DFT results

Task: estimate the ωB97M(2) with measured sublimation enthalpies and rev-vdW-DF2's formation energy of the solid result for the reaction Cu(hfac)2(g) + 2 Al(CH3CH(CH2)CH3)3(g) → CuAl2(s) + 4/7 Hhfac(g) + 6/7 CF2CCHCCF(g) + 6 CH3C(CH2)CH3(g) + 20/7 CO(g) + 6 HF(g) (Hhfac: hexafluoroacetylacetone (enol), hfac: hexafluoroacetylacetonate) (remark: the same calculation in ωB97M-V missed its lab check).
Answer: enthalpy of reaction at 298 K 6.20 eV

Q: What does rev-vdW-DF2//r2SCAN+rVV10 give for the etch step *GeCl2 + HCl(g) → *GeCl2-Cl + H (on 1 O) (HCl splitting its H-Cl bond; once the site has reacted with 2 HCl) on bare rutile GeO2(110) (1.07 nm² cell) (remark: not checked against measurements; sensitive to the slab's thickness)?
A: The E_act (adsorbed reactants → TS) is 1.03 eV, the saddle-point energy relative to the separated-reactant asymptote is 0.56 eV and the ΔE‡_overall (maximum of E_j − E_i with state j after state i) is 1.03 eV.